First-principles data

Crystal; Symmetry; Case; Theory; Remark; Isotropic ¹³C hyperfine coupling constant [MHz]; Dipolar part of the ¹³C hyperfine interaction, (A∥ − A_iso)/2 [MHz]; net spin within the atom's Voronoi cell [electrons]
C; Fd-3m; Cu on C's site, charge -2, spin 1/2, about Cs symmetry, nucleus: C with 4 C at 1.52 to 1.55 Å, 3.88 Å from the atom with the most spin; PBEsol on HSE06 geometries; -; 7.25; 0.81; 0.006
4H-SiC; -; Zn incorporated on the Si sublattice (Zn_Si), 4H polytype, charge -1, spin 1/2, on the hexagonal site of Si, about Cs symmetry, nucleus: C with 4 Si at 1.88 to 1.90 Å, 5.99 Å from the atom with the most spin, mean of 2 alike; PBEsol on HSE06 geometries; a mean over unlike nuclei or directions; 3.63; 3.17; 0.028